Computed values

When cubic CuIn2Sn [Fm-3m, No. 225] is calculated with MACE-MPA-0 (machine-learned potential), the lowest optical phonon frequency at Γ (imaginary shown as negative) is 16.08 cm⁻¹.
We ran HSE06@PBE on hexagonal MgTe [P63mc, No. 186] (uniaxial strain ∥ [11-20]: +1%) and found that its calculated bandgap energy is 3.22 eV. In the lab, unstrained MgTe (phase not stated) shows a band gap of 3.6 eV.
When monoclinic S4SnTi [Pc, No. 7] (using the ZrSnS4 cell parameters) is calculated with DFT-PBEsol, the calculated bandgap energy is 0.15 eV.
We ran PW91 on a sheet of Sb2SeTe2 (remark: without LO-TO splitting) and found that its highest optical phonon frequency at Γ is 180 cm⁻¹.
We ran LAK on hexagonal Fe2Si [P63/mmc, No. 194] and found that its total magnetic moment per atom is 1.53 μ_B/atom.
We ran SevenNet-0 (machine-learned potential) on trigonal AlIn5Li6 [P3m1, No. 156] and found that its lowest optical phonon frequency at Γ (imaginary shown as negative) is 22.99 cm⁻¹.
When Sr2TiMnO6 [P4/mmm] is calculated with DFT-PBE (remark: not the ground state), the largest local magnetic moment (spin contribution) is 2.455 Bohr magnetons.
We ran DFT-PBEsol on tetragonal CoCuSc2V2 [P4/mmm, No. 123] and found that its mean atomic volume is 14.9 Å3/atom.
When orthorhombic MnO4Ti [Pmn21, No. 31] is calculated with DFT (r2SCAN) (remark: not the ground state; doubtful: it includes the strain energy of another functional's geometry), the ΔHf is -2.61 eV per atom.
We ran DFT-PBEsol on monoclinic ordered Si0.5Ge2.5N4 [Pm, No. 6] (ε_biax = -1% in the (010) plane) and found that its mean atomic volume is 11.8 Å3/atom.
When hexagonal AlN3Y2 [P63mc, No. 186] is calculated with SevenNet-0 (machine-learned potential), the elastic modulus C44 is 40.26 GPa.
We ran r²SCAN+rVV10 on B2 AlCo [Pm-3m, No. 221] and found that its mean atomic volume is 11.2 Å3/atom.
When monoclinic Cd3HgSe6Zn2 [Cm, No. 8] is calculated with DFT (r2SCAN), the density ρ is 5.884 g/cm³, the average nearest-neighbor distance is 2.540 Å, the unit cell dimension a is 15.70 Å, the lattice constant b is 4.216 Å, the c is 10.12 Å and the conventional-cell β is 105.8 °.
We ran PET-OMat-S (machine-learned potential) on PtNiGeSi [P21/m] and found that its mean atomic volume is 14.7 Å3/atom.
When SnGeBi2Te5 [R3m] is calculated with rev-vdW-DF2 (remark: doubtful: the gap is so narrow that the bands may be crossed or inverted), the calculated bandgap energy is 0.06 eV.
When tetragonal AlCu2InSe4 [I-4, No. 82] (uniaxial strain ∥ [100]: -3%) is calculated with DFT-PBEsol (remark: doubtful: the gap is so narrow that the bands may be inverted), the effective mass of electrons is 0.04 m_e.
We ran EAM (force field) on trigonal Al3CuPt [P3m1, No. 156] (ε_biax = -1% in the (0001) plane) (remark: doubtful: it relaxed to a cell whose proportions differ from the given one's by over 8%) and found that its strain energy Es is 1.646 meV per atom and its average in-plane stress (σxx + σyy)/2 (tensile > 0) is -1.659 GPa.
When cubic FeMg3Pt2 [Fd-3m, No. 227] is calculated with DFT-PBE, the ΔHf is -0.53 eV per atom.
We ran PBE+U on monoclinic CoMn7Na4O16 [P2/m, No. 10] and found that its unit cell dimension a is 6.061 Å, its lattice constant b is 5.962 Å, its c is 8.995 Å and its conventional-cell β is 91.50 °.
We ran DFT (LDA) on 2H-WSe2 [P63/mmc] (-1.5% uniaxial strain along [0001]) and found that its strain energy Es is 0.827 meV per atom and its uniaxial stress (tension positive) is -0.904 GPa.
When Hg3STe2 [P3m1] is calculated with PET-OMAD-S (machine-learned potential), the lowest optical phonon frequency at Γ (imaginary shown as negative) is 13.46 cm⁻¹.
We ran LDA (VWN) on monoclinic Cu7InO4 [C2/m, No. 12] (uniaxial strain ∥ [001]: +1%) and found that its calculated bandgap energy is 0.51 eV.
We ran DFT (LDA) on TaZrCN [P3m1] and found that its calculated bandgap energy is 0.00 eV.
We ran DFT (r2SCAN) on monoclinic CoGePtSi [Pm, No. 6] and found that its mean density of states in a window of roughly ±0.2 eV centred on EF is 0.180 states/eV per atom.